Calculated properties

compound  symmetry  functional  layer thickness between outermost atomic planes [Å]  strain ε of the layer when freed from the bulk [%]  bulk interlayer spacing [Å]  shortest interlayer contact [Å]
NiO2  No. 164  r2SCAN+U+rVV10  1.89  -0.2  4.35  2.94